Computed values

When 11.2 HCl nm⁻² on initially bare 4H-SiC(11-20) (1.07 nm² cell) is calculated with r2SCAN+rVV10 (remark: a rebuilt layer, which a real surface needn't reach), the average Bader charge on added Cl atoms coordinated to 1 Si is -0.77 e and the r(Cl-Si), average bond length for added Cl atoms bonded to 1 Si is 2.059 Å.
When GaN(10-10) terminated by one NH2 per top Ga and one H per top N, loaded with 2.0 HF/nm² (0.99 nm² cell) is calculated with r2SCAN+rVV10, the average Bader charge on added H atoms coordinated to 1 N is 0.34 e and the r(H-N), average bond length for added H atoms bonded to 1 N is 1.015 Å.
When initially unpassivated copper (100) surface with sulfur adsorbed to an areal density of 7.9 atoms/nm² (1.01 nm² cell) is calculated with r2SCAN+rVV10, the average Bader charge on added S atoms coordinated to 4 Cu is -0.57 e and the r(S-Cu), average bond length for added S atoms bonded to 4 Cu is 2.245 Å.
We ran r2SCAN+rVV10 on fluorinated rutile GeO2(110), with 5.6 terminal F and 5.6 bridging F per nm², after adsorbing 7.5 HF per nm² (1.07 nm² cell) (remark: a rebuilt layer, which a real surface needn't reach; sensitive to the slab's thickness) and found that its average Bader charge on added H atoms coordinated to 1 O is 0.67 e and its r(H-O), average bond length for added H atoms bonded to 1 O is 0.984 Å.